an isolated pair of neutral Li and Si atoms (lowest electronic state found, relative to the separate atoms) was studied in scalar-relativistic PBE0 (remark: not checked against measurements), where its pair interaction energy at an interatomic distance of 0.6 Å equals 90.70 eV, its pair interaction energy at an interatomic distance of 0.7 Å equals 54.94 eV, its pair interaction energy at an interatomic distance of 0.8 Å equals 34.88 eV, its pair interaction energy at an interatomic distance of 0.9 Å equals 23.25 eV, its pair interaction energy at an interatomic distance of 1 Å equals 16.15 eV and its pair interaction energy at an interatomic distance of 1.1 Å equals 11.55 eV.
a single gas-phase pair of neutral P and Te atoms (lowest electronic state found, relative to the separate atoms) was studied in scalar-relativistic MP2 (remark: not checked against measurements), where its pair interaction energy at an interatomic distance of 1 Å equals 134.2 eV, its pair interaction energy at an interatomic distance of 1.1 Å equals 90.75 eV, its pair interaction energy at an interatomic distance of 1.2 Å equals 61.62 eV, its pair interaction energy at an interatomic distance of 1.3 Å equals 41.17 eV, its pair interaction energy at an interatomic distance of 1.4 Å equals 26.56 eV and its pair interaction energy at an interatomic distance of 1.5 Å equals 16.22 eV.
Within scalar-relativistic r2SCAN, a single gas-phase pair of neutral Ca and Os atoms (lowest electronic state found, relative to the separate atoms) (remark: not checked against measurements; lacks spin-orbit coupling, which matters here) is found to have a pair interaction energy at an interatomic distance of 1 Å of 135.3 eV, a pair interaction energy at an interatomic distance of 1.1 Å of 83.15 eV, a pair interaction energy at an interatomic distance of 1.2 Å of 50.95 eV, a pair interaction energy at an interatomic distance of 1.3 Å of 30.62 eV, a pair interaction energy at an interatomic distance of 1.4 Å of 17.78 eV and a pair interaction energy at an interatomic distance of 1.5 Å of 9.850 eV.
Within scalar-relativistic Hartree-Fock, a single gas-phase pair of neutral Hf and Bi atoms (lowest electronic state found, relative to the separate atoms) (remark: not checked against measurements) is found to have a pair interaction energy at an interatomic distance of 1 Å of 352.6 eV and a pair interaction energy at an interatomic distance of 1.1 Å of 229.4 eV.
an isolated pair of neutral Sc and Cr atoms (lowest electronic state found, relative to the separate atoms) was studied in scalar-relativistic MP2 (remark: not checked against measurements), where its pair interaction energy at an interatomic distance of 2 Å equals 1.443 eV.
Within scalar-relativistic MP2, an isolated pair of neutral Mg and K atoms (lowest electronic state found, relative to the separate atoms) (remark: not checked against measurements) is found to have a pair interaction energy at an interatomic distance of 0.9 Å of 101.9 eV, a pair interaction energy at an interatomic distance of 1 Å of 73.26 eV, a pair interaction energy at an interatomic distance of 1.1 Å of 51.89 eV, a pair interaction energy at an interatomic distance of 1.2 Å of 36.40 eV, a pair interaction energy at an interatomic distance of 1.3 Å of 25.63 eV and a pair interaction energy at an interatomic distance of 1.4 Å of 18.31 eV.
a single gas-phase pair of neutral He and Be atoms (lowest electronic state found, relative to the separate atoms) was studied in scalar-relativistic MP2 (remark: not checked against measurements), where its pair interaction energy at an interatomic distance of 0.6 Å equals 24.97 eV, its pair interaction energy at an interatomic distance of 0.7 Å equals 15.18 eV, its pair interaction energy at an interatomic distance of 0.8 Å equals 9.596 eV, its pair interaction energy at an interatomic distance of 0.9 Å equals 6.375 eV, its pair interaction energy at an interatomic distance of 1 Å equals 4.492 eV and its pair interaction energy at an interatomic distance of 1.1 Å equals 3.364 eV.
Within scalar-relativistic Hartree-Fock, a single gas-phase pair of neutral Co and Cu atoms (lowest electronic state found, relative to the separate atoms) (remark: not checked against measurements) is found to have a pair interaction energy at an interatomic distance of 0.6 Å of 629.7 eV, a pair interaction energy at an interatomic distance of 0.7 Å of 360.5 eV, a pair interaction energy at an interatomic distance of 0.8 Å of 220.4 eV, a pair interaction energy at an interatomic distance of 0.9 Å of 135.6 eV, a pair interaction energy at an interatomic distance of 1 Å of 84.37 eV and a pair interaction energy at an interatomic distance of 1.1 Å of 54.36 eV.
Within scalar-relativistic CCSD(T), an isolated pair of neutral Ni and Tc atoms (lowest electronic state found, relative to the separate atoms) (remark: not checked against measurements) is found to have a pair interaction energy at an interatomic distance of 0.7 Å of 546.4 eV and a pair interaction energy at an interatomic distance of 1.5 Å of 7.719 eV.
Within scalar-relativistic r2SCAN, a single gas-phase pair of neutral O and Sn atoms (lowest electronic state found, relative to the separate atoms) (remark: not checked against measurements) is found to have a pair interaction energy at an interatomic distance of 0.2 Å of 7493.3 eV, a pair interaction energy at an interatomic distance of 0.25 Å of 4627.0 eV, a pair interaction energy at an interatomic distance of 0.3 Å of 3032.0 eV, a pair interaction energy at an interatomic distance of 0.35 Å of 2099.6 eV, a pair interaction energy at an interatomic distance of 0.4 Å of 1514.3 eV and a pair interaction energy at an interatomic distance of 0.45 Å of 1110.3 eV.
Within scalar-relativistic MP2, an isolated pair of neutral P and Re atoms (lowest electronic state found, relative to the separate atoms) (remark: not checked against measurements; lacks spin-orbit coupling, which matters here) is found to have a pair interaction energy at an interatomic distance of 1.5 Å of 8.438 eV, a pair interaction energy at an interatomic distance of 1.6 Å of 3.030 eV, a pair interaction energy at an interatomic distance of 1.8 Å of -2.128 eV and a pair interaction energy at an interatomic distance of 2 Å of -3.199 eV.
a single gas-phase pair of neutral Li and Bi atoms (lowest electronic state found, relative to the separate atoms) was studied in scalar-relativistic CCSD(T) (remark: not checked against measurements), where its pair interaction energy at an interatomic distance of 0.4 Å equals 813.3 eV, its pair interaction energy at an interatomic distance of 0.45 Å equals 591.8 eV, its pair interaction energy at an interatomic distance of 0.5 Å equals 442.0 eV and its pair interaction energy at an interatomic distance of 0.6 Å equals 262.9 eV.
an isolated pair of neutral Kr and Ru atoms (lowest electronic state found, relative to the separate atoms) was studied in scalar-relativistic MP2 (remark: not checked against measurements), where its pair interaction energy at an interatomic distance of 1 Å equals 188.5 eV, its pair interaction energy at an interatomic distance of 1.1 Å equals 119.4 eV, its pair interaction energy at an interatomic distance of 1.2 Å equals 76.05 eV, its pair interaction energy at an interatomic distance of 1.3 Å equals 49.09 eV, its pair interaction energy at an interatomic distance of 1.4 Å equals 31.98 eV and its pair interaction energy at an interatomic distance of 1.5 Å equals 20.94 eV.
Within scalar-relativistic CCSD(T), an isolated pair of neutral Ru and Pb atoms (lowest electronic state found, relative to the separate atoms) (remark: not checked against measurements; lacks spin-orbit coupling, which matters here) is found to have a pair interaction energy at an interatomic distance of 1.1 Å of 195.7 eV, a pair interaction energy at an interatomic distance of 1.2 Å of 128.3 eV, a pair interaction energy at an interatomic distance of 1.3 Å of 84.07 eV, a pair interaction energy at an interatomic distance of 1.4 Å of 54.69 eV, a pair interaction energy at an interatomic distance of 1.8 Å of 7.543 eV and a pair interaction energy at an interatomic distance of 2 Å of 0.927 eV.
Within scalar-relativistic CCSD(T), a single gas-phase pair of neutral P and Pd atoms (lowest electronic state found, relative to the separate atoms) (remark: not checked against measurements) is found to have a pair interaction energy at an interatomic distance of 0.6 Å of 728.5 eV, a pair interaction energy at an interatomic distance of 0.7 Å of 443.7 eV, a pair interaction energy at an interatomic distance of 0.8 Å of 276.1 eV, a pair interaction energy at an interatomic distance of 0.9 Å of 166.6 eV, a pair interaction energy at an interatomic distance of 1 Å of 99.75 eV and a pair interaction energy at an interatomic distance of 1.1 Å of 60.07 eV.
a single gas-phase pair of neutral Ne and Co atoms (lowest electronic state found, relative to the separate atoms) was studied in scalar-relativistic MP2 (remark: not checked against measurements), where its pair interaction energy at an interatomic distance of 2 Å equals 0.577 eV, its pair interaction energy at an interatomic distance of 2.2 Å equals 0.315 eV, its pair interaction energy at an interatomic distance of 2.4 Å equals 0.184 eV and its pair interaction energy at an interatomic distance of 2.6 Å equals 0.106 eV.
Within scalar-relativistic LDA, a single gas-phase pair of neutral Mg and Pb atoms (lowest electronic state found, relative to the separate atoms) (remark: not checked against measurements; lacks spin-orbit coupling, which matters here) is found to have a pair interaction energy at an interatomic distance of 1 Å of 127.4 eV, a pair interaction energy at an interatomic distance of 1.1 Å of 82.35 eV, a pair interaction energy at an interatomic distance of 1.2 Å of 54.28 eV, a pair interaction energy at an interatomic distance of 1.3 Å of 36.32 eV, a pair interaction energy at an interatomic distance of 1.4 Å of 24.63 eV and a pair interaction energy at an interatomic distance of 1.5 Å of 16.79 eV.
Within scalar-relativistic CCSD(T), an isolated pair of neutral Na and Si atoms (lowest electronic state found, relative to the separate atoms) (remark: not checked against measurements) is found to have a pair interaction energy at an interatomic distance of 0.8 Å of 94.65 eV, a pair interaction energy at an interatomic distance of 0.9 Å of 58.69 eV, a pair interaction energy at an interatomic distance of 1 Å of 38.12 eV, a pair interaction energy at an interatomic distance of 1.1 Å of 25.90 eV, a pair interaction energy at an interatomic distance of 1.2 Å of 18.30 eV and a pair interaction energy at an interatomic distance of 1.3 Å of 13.29 eV.
Within scalar-relativistic CCSD(T), a single gas-phase pair of neutral K and Hf atoms (lowest electronic state found, relative to the separate atoms) (remark: not checked against measurements) is found to have a pair interaction energy at an interatomic distance of 0.45 Å of 2538.0 eV, a pair interaction energy at an interatomic distance of 0.5 Å of 1811.2 eV, a pair interaction energy at an interatomic distance of 0.6 Å of 992.0 eV, a pair interaction energy at an interatomic distance of 0.7 Å of 585.7 eV, a pair interaction energy at an interatomic distance of 0.8 Å of 357.1 eV and a pair interaction energy at an interatomic distance of 0.9 Å of 222.9 eV.
a single gas-phase pair of neutral N and Sc atoms (lowest electronic state found, relative to the separate atoms) was studied in scalar-relativistic r2SCAN (remark: not checked against measurements; the basis may hold a barely bound electron too tightly), where its pair interaction energy at an interatomic distance of 0.5 Å equals 385.9 eV.
Within scalar-relativistic LDA, an isolated pair of neutral Co and Ag atoms (lowest electronic state found, relative to the separate atoms) (remark: not checked against measurements) is found to have a pair interaction energy at an interatomic distance of 0.3 Å of 8062.5 eV, a pair interaction energy at an interatomic distance of 0.35 Å of 5415.8 eV, a pair interaction energy at an interatomic distance of 0.4 Å of 3759.9 eV, a pair interaction energy at an interatomic distance of 0.45 Å of 2698.7 eV, a pair interaction energy at an interatomic distance of 0.5 Å of 1979.3 eV and a pair interaction energy at an interatomic distance of 0.6 Å of 1038.9 eV.
an isolated pair of neutral Sc and Br atoms (lowest electronic state found, relative to the separate atoms) was studied in scalar-relativistic ωB97M-V (remark: not checked against measurements), where its pair interaction energy at an interatomic distance of 0.6 Å equals 731.5 eV, its pair interaction energy at an interatomic distance of 0.7 Å equals 452.1 eV, its pair interaction energy at an interatomic distance of 0.8 Å equals 292.5 eV, its pair interaction energy at an interatomic distance of 0.9 Å equals 191.3 eV, its pair interaction energy at an interatomic distance of 1 Å equals 125.1 eV and its pair interaction energy at an interatomic distance of 1.1 Å equals 82.48 eV.
Within scalar-relativistic r2SCAN, a single gas-phase pair of neutral Al and Sr atoms (lowest electronic state found, relative to the separate atoms) (remark: not checked against measurements) is found to have a pair interaction energy at an interatomic distance of 1.8 Å of 6.585 eV, a pair interaction energy at an interatomic distance of 2 Å of 3.294 eV, a pair interaction energy at an interatomic distance of 2.2 Å of 1.324 eV, a pair interaction energy at an interatomic distance of 2.4 Å of 0.177 eV, a pair interaction energy at an interatomic distance of 2.6 Å of -0.424 eV and a pair interaction energy at an interatomic distance of 2.8 Å of -0.659 eV.
Within scalar-relativistic ωB97M-V, a single gas-phase pair of neutral P and Ru atoms (lowest electronic state found, relative to the separate atoms) (remark: not checked against measurements) is found to have a pair interaction energy at an interatomic distance of 0.5 Å of 1223.4 eV, a pair interaction energy at an interatomic distance of 0.6 Å of 700.7 eV, a pair interaction energy at an interatomic distance of 0.7 Å of 425.9 eV, a pair interaction energy at an interatomic distance of 0.8 Å of 265.6 eV, a pair interaction energy at an interatomic distance of 0.9 Å of 164.5 eV and a pair interaction energy at an interatomic distance of 1 Å of 99.61 eV.
Within scalar-relativistic PBE0, a single gas-phase pair of neutral Cu and La atoms (lowest electronic state found, relative to the separate atoms) (remark: not checked against measurements) is found to have a pair interaction energy at an interatomic distance of 2.2 Å of -1.031 eV.
Within scalar-relativistic MP2, a single gas-phase pair of neutral Hf and Au atoms (lowest electronic state found, relative to the separate atoms) (remark: not checked against measurements; lacks spin-orbit coupling, which matters here) is found to have a pair interaction energy at an interatomic distance of 2 Å of -0.503 eV and a pair interaction energy at an interatomic distance of 2.2 Å of -2.432 eV.
Within scalar-relativistic Hartree-Fock, a single gas-phase pair of neutral He and Xe atoms (lowest electronic state found, relative to the separate atoms) (remark: the same calculation in r2SCAN missed its lab check on noble gases' repulsion below 80 eV) is found to have a pair interaction energy at an interatomic distance of 0.35 Å of 663.0 eV, a pair interaction energy at an interatomic distance of 0.4 Å of 481.9 eV, a pair interaction energy at an interatomic distance of 0.45 Å of 363.0 eV, a pair interaction energy at an interatomic distance of 0.5 Å of 280.9 eV, a pair interaction energy at an interatomic distance of 0.6 Å of 174.4 eV and a pair interaction energy at an interatomic distance of 0.7 Å of 110.1 eV.
Within scalar-relativistic PBE0, an isolated pair of neutral Na and Rb atoms (lowest electronic state found, relative to the separate atoms) (remark: not checked against measurements) is found to have a pair interaction energy at an interatomic distance of 1.1 Å of 56.50 eV, a pair interaction energy at an interatomic distance of 1.2 Å of 40.22 eV, a pair interaction energy at an interatomic distance of 1.3 Å of 28.58 eV, a pair interaction energy at an interatomic distance of 1.4 Å of 20.22 eV, a pair interaction energy at an interatomic distance of 1.5 Å of 14.26 eV and a pair interaction energy at an interatomic distance of 1.6 Å of 10.07 eV.
a single gas-phase pair of neutral B and Bi atoms (lowest electronic state found, relative to the separate atoms) was studied in scalar-relativistic r2SCAN (remark: not checked against measurements), where its pair interaction energy at an interatomic distance of 0.5 Å equals 709.5 eV, its pair interaction energy at an interatomic distance of 0.6 Å equals 406.8 eV and its pair interaction energy at an interatomic distance of 0.7 Å equals 240.4 eV.
an isolated pair of neutral O and Kr atoms (lowest electronic state found, relative to the separate atoms) was studied in scalar-relativistic MP2 (remark: not checked against measurements), where its pair interaction energy at an interatomic distance of 0.45 Å equals 825.5 eV, its pair interaction energy at an interatomic distance of 0.5 Å equals 612.8 eV, its pair interaction energy at an interatomic distance of 0.6 Å equals 357.5 eV, its pair interaction energy at an interatomic distance of 0.7 Å equals 214.5 eV, its pair interaction energy at an interatomic distance of 0.8 Å equals 126.7 eV and its pair interaction energy at an interatomic distance of 0.9 Å equals 73.73 eV.
Within scalar-relativistic PBE0, an isolated pair of neutral Ne and Ti atoms (lowest electronic state found, relative to the separate atoms) (remark: not checked against measurements) is found to have a pair interaction energy at an interatomic distance of 0.4 Å of 983.2 eV, a pair interaction energy at an interatomic distance of 0.45 Å of 712.8 eV, a pair interaction energy at an interatomic distance of 0.5 Å of 515.2 eV, a pair interaction energy at an interatomic distance of 0.6 Å of 280.8 eV, a pair interaction energy at an interatomic distance of 0.7 Å of 164.9 eV and a pair interaction energy at an interatomic distance of 0.8 Å of 103.6 eV.
a single gas-phase pair of neutral Be and C atoms (lowest electronic state found, relative to the separate atoms) was studied in scalar-relativistic ωB97M-V (remark: not checked against measurements), where its pair interaction energy at an interatomic distance of 0.05 Å equals 5144.3 eV, its pair interaction energy at an interatomic distance of 0.07 Å equals 3318.3 eV, its pair interaction energy at an interatomic distance of 0.1 Å equals 2024.7 eV, its pair interaction energy at an interatomic distance of 0.125 Å equals 1456.6 eV, its pair interaction energy at an interatomic distance of 0.15 Å equals 1093.8 eV and its pair interaction energy at an interatomic distance of 0.2 Å equals 663.2 eV.